Computed values

crystal & system & method & remark & result \\
\hline
hydroxylated α-Al2O3(1-102), with 4.1 terminal OH and 4.1 bridging OH per nm² & reaction O-H* + SiMe3(NMe2) → O-SiMe3* + HNMe2 (first ligand exchange), cell cross-section 1.22 nm² parallel to the surface & RPBE//r2SCAN+rVV10 & not checked against measurements & best-site reaction energy including product desorption, from separated reactants to separated products (best of the sites found) -0.48 eV \\
ion-pair production in the gas phase (e + GeFCl2 → GeCl2⁺ + F⁻ + e) & - & B2GP-PLYP-D3(BJ)//ωB97X-D3(BJ) & not checked against measurements & thermochemical reaction threshold ΔE(0 K) 9.89 eV \\
O(ads) on bare GaAs(110), atomic adsorption & coverage of 0.74 nm⁻² & r2SCAN+rVV10 & a bond of the surface opens & shortest bond from adsorbate O to surface Ga 1.80 Å; shortest bond from adsorbate O to surface As 1.80 Å \\
layered hexagonal (held flat) GaN with Gd on 8.33% of the cation sites & clamped to the wurtzite phase's (0001) plane at +2% biaxial strain, one quasi-random Ga44Gd4N48 cell & r2SCAN & not checked against measurements & lattice constant a 3.307 Å; c lattice parameter 4.956 Å \\